Computed values

At the r²SCAN level, an O atom (bonded to 3 In; 1.59 Å from the defect) at interstitial H (charge -1; as a hydroxyl; nearest metals Ga at 2.5 Å, In at 2.6 Å, In at 2.8 Å, In at 2.8 Å and In at 3.1 Å) in amorphous InGaZnO$_{4}$ with a low mass density of 5.24 g cm⁻³ (remark: not checked against measurements; a learned potential made the glass; metals trap two of the electrons, and in HSE06 such forms are almost never as stable as charge +1; without the cell's charged background, about 0.2 eV higher per unit of positive charge; with the core hole its sign may differ) shows an initial-state oxygen 1s core-electron binding energy minus its mean value in the film without defects of -0.19 eV and an O 1s BE shift (initial state only, same atom, defective minus pristine) of 0.27 eV.
According to RPBE//r2SCAN+rVV10, initially bare Al(110), after adsorbing 2.2 H per nm² (0.90 nm² cell) (remark: r2SCAN+rVV10 missed its lab check on level shifts) has a work function of 4.41 eV and a change in work function from the unmodified surface of 0.38 eV.
At the r²SCAN level, C$_\text{N}$-C$_\text{Si}$ in β-trisilicon tetranitride (q = +1, N site (3 × Si, 1.73 Å)) shows a ⟨q$_{Bader}$⟩ over 2 Si atoms at 3.5 Å from the defect centre of 3.05 e, a QTAIM charge of a single N atom 3.7 Å away from the defect centre of -2.31 e and a QTAIM charge of a single N atom 4.2 Å away from the defect centre of -2.30 e.
According to r2SCAN on r2SCAN+rVV10 geometries, the reaction Ge-S + HF → Ge-F + H-S of one molecule with one Ge-S bond in amorphous-phase GeS$_{2}$ (a single typical 2.23 Å bond between the attacked Ge (bound to 4 S) and the leaving S (bound to 2 Ge, bond angle 109°)) (remark: not checked against measurements; a learned potential made the glass) has a ΔE(free molecule + empty glass → pre-reaction complex) of 0.11 eV.